DFT results

Crystal	Space group	Case	Functional	Remark	Result
TaMoS₂Te₂	P6̄m2	-	rev-vdW-DF2	-	density of states within about 0.2 eV of the Fermi energy 0.699 states/eV per atom
CdZn4S2Se3	R3m	-1.2% biaxial strain in the (0001) plane	DFT-r2SCAN	-	calculated band gap 1.77 eV
AlLaMgO₄	Aem2	-	MS2	doubtful: it includes the strain energy of another functional's geometry	ΔEf -3.07 eV atom⁻¹
NiPt₂Fe	P4/mmm	(001) plane strained biaxially by -1.5%	DFT-r2SCAN	-	calculated band gap 0.00 eV
Pd₂PtCo	Pmmm	-	EAM (force field)	-	modulus of rigidity (Hill average) 69.25 GPa; E_Hill 189.8 GPa; Poisson's ratio νH in the Hill approximation 0.371; polycrystalline longitudinal sound velocity 4.913 km s⁻¹; polycrystalline shear wave velocity 2.226 km s⁻¹; θD from the mean sound velocity 311.0 K
Ta4Pd	I4/m	-	DFT-PBEsol	-	compression modulus 212 GPa
ZnCu₂MgO₄	Pmm2	-	TASK	-	density of states within about 0.2 eV of the Fermi energy 0.192 states/eV per atom; electron spin polarization in an energy window around EF -31.07 %; largest single-site spin moment (m_max) 0.514 μB
C2H7ClN4O5	P21/c	at 4 GPa	HSE06+D3(BJ)	without LO-TO splitting	maximum zone-center phonon frequency (no LO-TO splitting) 3707 1/cm
SnHgNa₂SSe₃	Cm	-	LMBJ	-	electron band mass 0.27 m₀
Al₃Ga₄NAs₆	R3m	-	DFT-PBEsol	-	cell volume per atom 21.0 A^3/atom
Co₄RhHf₅	P4/mmm	-	DFT-PBEsol	-	cell volume per atom 15.3 A^3/atom
Ge₃Bi₂Se₃Te₃	R3m	-	TM	-	calculated band gap 0.00 eV
Ta₆TiZr₃Si₈	P1	-	DFT-HSE06	-	calculated band gap 0.00 eV
BeCd₅S₅Se	Cm	-	PET-OMat-S+D3(BJ) (machine-learned potential)	-	cell volume per atom 23.5 A^3/atom
Ge3P4	P-43m	-	OFR2	-	ΔEf 0.01 eV atom⁻¹
C₁₀H₁₄N₄NiO₁₀	P1̄	at p = 2 GPa	rVV10	-	largest single-site spin moment (m_max) 1.597 μB